a CuInP2S6-type monolayer of CuGaP2Se6 (in a form with the mobile ion in the middle plane, moved towards the phosphorus, on the polar form's lattice) was studied in DFT-r2SCAN (remark: not checked against measurements), where its ΔE relative to the polar state equals 143.44 meV per 10-atom cell.